Computed values

Task: estimate the r²SCAN result for CaAl2ThO6 [Pmn2_1].
Answer: E_form -3.56 eV per atom